## CaCoGa4 in Pmma, (001) surface, 6.8 Å film
r2SCAN meta-GGA results
average nearest-neighbour interatomic distance: 2.537 Å
film thickness t from the outermost nuclear positions: 5.227 Å
separation of the closest pair of atoms: 2.308 Å

## Fe<sub>2</sub>Pt<sub>3</sub>Ni in P4/mmm, tetragonal, (110) facet, 3.8 Å slab
r2SCAN meta-GGA results
workfunction: 5.07 eV

## SrLaCo in Cmcm, orthorhombic, (100) facet, 5.9 Å slab
r2SCAN meta-GGA results
remark: doubtful: a label or description may not fit the structure that was computed
average DOS within approximately ±0.2 eV of the Fermi level: 0.793 states/eV per atom
spin polarization ratio near the Fermi energy: 13.26 %
maximum local spin moment: 1.716 μ_B

## NiWO<sub>4</sub> in P2<sub>1</sub>/c, monoclinic, (010) facet, 9.3 Å slab
DFT (PBEsol) results
conduction band minimum below the vacuum level: 6.15 eV